Computed values

Q: What does GGA-PBEsol give for tetragonal SrCd2Ge2 (space group I4/mmm, No. 139)?
A: The formation energy per atom is -0.34 eV atom⁻¹.

Task: estimate the MACE-MPA-0 (machine-learned potential) result for Na2ThAs2 (space group P-3m1).
Answer: formation energy per atom -0.82 eV atom⁻¹

Task: estimate the GGA-PBEsol result for Mn3Cr8Si5 (space group Pm-3m) (remark: doubtful).
Answer: formation energy per atom -0.16 eV atom⁻¹

Task: estimate the HSE result for Sc2Cu4Al5Ga (space group Cmmm).
Answer: formation energy per atom -0.37 eV atom⁻¹

Q: What does DFT-LDA give for monoclinic In4GaPAs4 (space group Cm, No. 8) (remark: doubtful: it includes the strain energy of another functional's geometry)?
A: The formation energy per atom is -0.22 eV atom⁻¹.

Task: estimate the MACE-MPA-0 (machine-learned potential) result for hexagonal FeCo5 (space group P-62m, No. 189).
Answer: formation energy per atom 0.01 eV atom⁻¹

Task: estimate the r²SCAN result for tetragonal TiPd8 (space group I4/mmm, No. 139).
Answer: formation energy per atom -0.37 eV atom⁻¹

Task: estimate the GGA-PBEsol result for hexagonal Hf3GeN2 (space group P63/mmc, No. 194).
Answer: formation energy per atom -1.45 eV atom⁻¹